Simulation summary

crystal, space group, system, theory, remark, result
clean (110) facet of W, -, "reaction [I]* + Hf(NMe2)4 → NMe2* + [I]Hf(NMe2)3 (Hf(NMe2)4 = tetrakis(dimethylamido)hafnium) at a full inhibitor layer of iodoethane (bound by EtI → C2H4* + I* + ½ H2; 2.7 per nm²), less one molecule per cell,, 1.48 nm² cell", rev-vdW-DF2//r²SCAN+rVV10, "not checked against measurements; from a constrained structure, not a true saddle; the reference layer relaxed to a lower form", ETS − E(separated reactants) 0.06 eV; activation barrier relative to the adsorbed state 0.92 eV
C54-TiSi2(001)/N (6.8 nm⁻²)/C54-TiSi2(001) junction, -, "listed from the bottom up, close-packed rows parallel, with a the shortest axis and c the longest", PBEsol + Landauer transport, the same calculation in r2SCAN missed its lab check on sharp joins of pure metals; an idealized interface, AR 3.00 fΩ m²; average probability of electron reflection 61.6 %; ballistic Landauer conductance per unit area 0.2052 ×10¹⁵ S/m²
Y-doped rutile TiO2 with 2 Y replacing Ti and 1 O vacancy per 8 formula units, -, "lowest arrangement found, (001) film at -2% biaxial strain, space group Imm2, the ideal rutile cell's axes a ≤ b, single domain at 0 K and fixed strain", DFT-PBEsol, the same calculation in r2SCAN+rVV10 missed its lab check; undoped rutile TiO2 comes out much too soft, orientationally averaged static dielectric constant 42.1; out-of-plane static κ 57.7; total (electronic + ionic) dielectric constant along a 34.3; εb(0) 34.3; c-axis static κ 57.7
"InGaZnO4 (amorphous, quench rate = 3 K/ps)", -, "Zn atom (bonded to 4 O; 3.47 Å from the defect) at an O vacancy (charge +2; the missing O was bonded to 1 In, 1 Ga and 1 Zn; nearest metals Zn at 2.3 Å, Zn at 2.8 Å, Ga at 3.0 Å, Ga at 3.0 Å and In at 3.2 Å)", HSE06 on r²SCAN geometries, such values missed their lab check; a learned potential made the glass, ⁶⁷Zn NMR quadrupolar coupling parameter C_Q 22.5 MHz
gaseous Rh(SiH3), -, name: (silyl)rhodium, binary-encounter-Bethe (BEB) theory on Hartree-Fock orbitals with an ωB97M-V threshold, not checked against measurements; Hartree-Fock's electronic state may differ from DFT's, "σ_ion (total, electron impact, 10 eV) 0.351 Å²; σ_ion (total, electron impact, 12 eV) 0.994 Å²; σ_ion (total, electron impact, 15 eV) 2.64 Å²; σ_ion (total, electron impact, 20 eV) 5.10 Å²; σ_ion (total, electron impact, 30 eV) 8.14 Å²; σ_ion (total, electron impact, 50 eV) 10.1 Å²"
surface reaction PO(ads) → O(ads) + P(ads) on Si-terminated NbSi2(10-12), -, -, r²SCAN+rVV10//rev-vdW-DF2, not checked against measurements; the surface itself rearranges, reaction energy with each species adsorbed separately -1.72 eV
amorphous In-Ga-Zn oxide (In:Ga:Zn = 3:1:2), -, "O atom (neighbours Zn at 2.02 Å (which has 4 O), Ga at 2.10 Å (5 O), In at 2.22 Å (6 O), In at 2.24 Å (6 O)), defect-free, quenched sample 2", HSE06 ΔSCF on r²SCAN geometries, not checked against measurements; a learned potential made the glass, O 1s core-level binding energy shift relative to the O average in the defect-free film -0.18 eV
"germanium-doped ZrO2, monoclinic P21/c polymorph, 12.5% cation-site doping", -, "stress-free, one quasi-random Zr28Ge4O64 cell", DFT-PBEsol, not checked against measurements; the monoclinic phase is strongly distorted, shortest pseudocubic lattice parameter 5.097 Å; intermediate axis length of the pseudocubic unit cell 5.126 Å; longest edge of the pseudocubic cell 5.343 Å
gas-phase reaction between AlF3 and atomic H yielding AlF2 and HF by abstraction, -, -, PBE0-D3(BJ)//ωB97X-D3(BJ), -, molar reaction enthalpy ΔrH at T = 298 K 70.4 kJ/mol
isolated neutral Cu–Ge diatomic system, -, "lowest electronic state found, head-on collision, by centre-of-mass energy", scalar-relativistic CCSD(T), not checked against measurements, minimum internuclear distance at a collision energy of 1000 eV 0.562 Å
N in place of one Ru atom 4.4 Å below the Ru(10-11) surface, -, N relaxes off the site, RPBE on rescaled rev-vdW-DF2 geometries, the same calculation in rev-vdW-DF2 missed its lab check on pure metals, "substitutional incorporation energy (N source: gaseous NH3 minus 3/2 H2, Ru sink: crystalline Ru) 4.30 eV"
amorphous In-Ga-Zn-O (In:Ga:Zn = 3:2:1), -, nearest metal to an H on metal at an O vacancy holding one H (charge -1; with two electrons trapped on metals), HSE06 ΔSCF on r²SCAN geometries, not checked against measurements; a learned potential made the glass; most sites may ionize in a larger cell; some sites include a lasting rearrangement of the glass; most sites are probably less stable than at charge +1, "In 3d binding energy shift scatter (1σ, 4 sites where the selected atom is In) 0.38 eV"
monoclinic HfO2, P21/c, "Al on Hf's site next to Si on Hf's site, charge -1, atom: Si with 4 O at 1.66 to 1.68 Å, part of the defect", HSE06 ΔSCF on r²SCAN geometries, such values missed their lab check; the frozen core may make Si's shifts 10 to 20% too large, Si 2p core-level binding energy shift relative to substitutional Si on the Hf site in charge state 0 -0.62 eV
"hydroxylated wurtzite ZnO(0001), with 5.6 bridging OH per nm²", -, "reaction SiMe3(NMe2) → SiMe3* + NMe2* (SiMe3(NMe2) = (dimethylamino)trimethylsilane), 1.08 nm² cell", rev-vdW-DF2//r²SCAN+rVV10, r2SCAN+rVV10 missed its lab check on barriers; includes a rearrangement of the surface; the polar slab has an unscreened field; the saddle may be that of another motion, activation barrier relative to the adsorbed state 0.51 eV
reaction IrCl(CO)3(g) + 1/2 H2(g) → Ir(s) + 3 CO(g) + HCl(g), -, -, ωB97M-V with measured sublimation enthalpies, this method missed its lab check, ΔrH(298 K) 1.04 eV
the reaction cyclo[C(CHCH)CCHCHCH]* → cyclo[C(CHC)CCHCHCH]* + H* on Rh(211), -, -, RPBE//rev-vdW-DF2, not checked against measurements, reaction energy with each species adsorbed separately -0.14 eV
Ga DB (As_2O back-bonded) near Al2O3/GaAs(001) with Ga termination, -, "0.8 Å into the GaAs from interface 1, the upper cation-terminated (001) face of GaAs against Al2O3, total charge 0, reaction: Ga• + H2O → Ga-OH + H", r²SCAN+rVV10 + transition-state theory with a kT/h prefactor, "one path at one site in one model; the released atom ends up bonded, not free; an end point may not be fully relaxed; the products have a lower arrangement; not checked against measurements", zero-point-corrected log10 of the reverse reaction rate in s⁻¹ at 125 °C 8.3; zero-point-corrected log10 of the reverse reaction rate in s⁻¹ at 400 °C 10.4
missing O atom near the interface of amorphous HfO2 with amorphous In2O3, -, 1.0 Å into the amorphous HfO2 from interface 1, HISS, one site in one model; shallow levels aren't counted; a lower structure may be missing, stable charge q between the valence and conduction band edges of a-In2O3 2 e
elementary step CH2C(O)CHNCH2O* + O* → CH2C(O)CHNCHO* + OH* on Cu(111), -, -, harmonic transition-state theory on RPBE//rev-vdW-DF2, -, base-10 logarithm of the per-site forward rate constant in s⁻¹ at 200 °C and unit coverages 5.3; base-10 logarithm of the per-site forward rate constant in s⁻¹ at 300 °C and unit coverages 6.7; base-10 logarithm of the per-site forward rate constant in s⁻¹ at 400 °C and unit coverages 7.7; log10 of the reverse reaction rate per site in s⁻¹ at unit coverages and 300 °C 2.3
gaseous MnH(CO)2, -, name: dicarbonylhydridomanganese, ωB97M-V//ωB97X-D3(BJ), not checked against measurements; a ground state's spin is unsure; spin-contaminated, vertical electron affinity EA_v 0.87 eV; AEA 1.24 eV
scandium trialuminide, No. 221, Sc vacancy, RPBE + dilute-defect thermodynamics, not checked against measurements, low-temperature effective formation energy at exact stoichiometry 1.06 eV
dissociation of PF5 into PF4 and F in the gas phase, -, -, CCSD(T)//ωB97X-D3(BJ), not checked against measurements, energy required to break the bond at T = 0 K 5.69 eV
amorphous Al2O3 with 7.2 OH per nm², -, "MoO2Cl2 adsorbed on a full inhibitor layer of benzenethiol (bound by PhSH + OH* → C6H5S* + H2O; 2.7 per nm²), less one molecule per cell,, 1.11 nm² cell", optB88-vdW//r²SCAN+rVV10, not checked against measurements; one patch of a glass that a learned potential made; the slab has a lower form, E_ads of the molecule (negative = bound) -1.44 eV
amorphous SiO2 with 4.1 OH per nm², -, "reaction O-H* + Hf(NMe2)4 → O-Hf(NMe2)3* + HNMe2 (Hf(NMe2)4 = tetrakis(dimethylamido)hafnium) at a full inhibitor layer of trimethoxy(propyl)silane (bound by Si(nPr)(OMe)3 + H* → SiC5H13O2* + CH4O; 2.8 per nm²), less one molecule per cell,, 1.45 nm² cell, gas at 10 Pa", transition-state theory on r²SCAN+rVV10, not checked against measurements; one patch of a glass that a learned potential made; the slab has a lower form; with estimated vibrations, "log10(r_net / s⁻¹) per site at 150 °C, competing reactions neglected 4.1; log10(r_net / s⁻¹) per site at 250 °C, competing reactions neglected 3.1; log10(r_net / s⁻¹) per site at 350 °C, competing reactions neglected 2.0"
V2Al5Ge5, No. 63, "r2SCAN structure, axes a < c < b", r²SCAN + Boltzmann transport with a constant relaxation time, this method missed its lab check on Hall coefficients for a constant mean free path; the mean Hall coefficient's sign depends on the scattering that is assumed, "ordinary RH (B ∥ a, B → 0, 295 K) 0.718 ×10⁻¹⁰ m³/C; ordinary low-field Hall coefficient RH for B ∥ b at 295 K (negative for electrons) 0.254 ×10⁻¹⁰ m³/C; low-field ordinary Hall coefficient RH at 295 K for B ∥ c 6.91 ×10⁻¹⁰ m³/C; directionally averaged low-field Hall coefficient R0 at T = 295 K 2.63 ×10⁻¹⁰ m³/C"
"NH2 adsorbed on Si0.5Ge0.5(100)-(2×1), with one H on each dimer atom", -, "coverage 0.82 per nm², intact", r²SCAN+rVV10, one random arrangement of the alloy; a bond of the surface opens, "adsorption-induced deformation energy of the surface 2.52 eV; adsorbate contribution to the deformation energy 0.05 eV; E_int between the deformed adsorbate and surface -4.46 eV; E_ads,nl (nonlocal dispersion part of the adsorption energy) -0.10 eV; ZPE change on adsorption 0.17 eV; ω_max of the adsorbate (harmonic) 3607 cm⁻¹"
otherwise H-covered 4H-SiC(000-1), -, "reaction SiHCl(g) → SiHCl* (addition to dangling bonds; the Si atom bridges the two sites) at two neighbouring top atoms (bare C and bare C), 0.98 nm² cell", r²SCAN+rVV10, this method missed its lab check on barriers; a spin crossing wasn't calculated; the saddle may be that of another motion, Ea from the adsorbed state 0.04 eV; saddle-point energy relative to the separated reactants -3.16 eV; activation energy for the back reaction 1.65 eV
molybdenum phosphide, No. 187, "free-standing 0.8 nm thick (0001) film, 5 atomic layers, both faces Mo-terminated, with 5.5 Cl atoms/nm² adsorbed in an ordered layer on the top face", DFT-r2SCAN, this method missed its lab check on elements' work functions, mean work function φ (upper and lower surfaces) 4.27 eV
Ca3Au, No. 62, "r2SCAN structure, axes c < a < b", r²SCAN+SOC, -, "specific Sharvin conductance, (111) plane 0.281 ×10¹⁵ S/m²"
aqueous-phase [Bi(H3SiO4)(H2O)7]2+, -, "dodecahedral, singlet, ligand bound by 1 O, protonated at O ×3; ligand, in any protonation state: silicate", ωB97M-V/SMD//B3LYP-D4 with no outer waters, -, HOMO energy level (E_HOMO) -10.618 eV; E_LUMO (possibly a diffuse state) 0.426 eV; continuum solvation energy -888.0 kJ/mol; dipole moment in the center-of-mass frame 13.67 D
isolated neutral Sr–Sn diatomic system, -, "lowest electronic state found, spin-unrestricted", scalar-relativistic r²SCAN, -, net number of unpaired electrons at 2.2 Å 2; net number of unpaired electrons at 2.4 Å 2
adsorbed CoH(PF3) on Al/Co-terminated CoAl(110), -, -, rev-vdW-DF2, "a ligand is bound by another atom than usual; the program warned about an electronic state; some starts fell apart, so it may be short-lived", closest Co(ads)–Al(surf) contact 2.29 Å; shortest bond from adsorbate Co to surface Co 2.41 Å; closest P(ads)–Co(surf) contact 2.02 Å; closest H(ads)–Co(surf) contact 1.59 Å; d_max(F-P) within the adsorbate 1.69 Å; d(Co–F) in the adsorbate 2.13 Å